Calculations on a (001)-oriented surface of LaCoSb2 (space group P4/nmm) with DFT (r2SCAN) yield a surface energy of 0.87 J/m2. Calculations on the (001) surface of Cd2Si2AsP3 (space group C2) with r²SCAN+rVV10 (remark: perhaps lowered by a distortion) yield a surface energy of 0.98 J/m2. With DFT (r2SCAN), we obtain for a (11-21)-oriented surface of WAl5 (space group P6322) a surface energy of 1.75 J/m2. Calculations on a (201)-oriented surface of TaVC (space group P21/m) with DFT (r2SCAN) yield a surface energy of 2.58 J/m2. With DFT (r2SCAN), we obtain for the (111) surface of PtGe2 (space group Fm-3m) a surface energy of 0.66 J/m2. With DFT (r2SCAN), we obtain for a (10-13)-oriented surface of PrNiSb (space group P63/mmc) (NM calculation) a surface energy of 1.06 J/m2. Calculations on a (10-10)-oriented surface of Bi3InO6 (space group R-3) with DFT (r2SCAN) (remark: perhaps lowered by a distortion) yield a surface energy of 0.41 J/m2. With DFT (r2SCAN), we obtain for the (001) surface of Ca16CoSi7O32 (space group P1) a surface energy of 1.01 J/m2.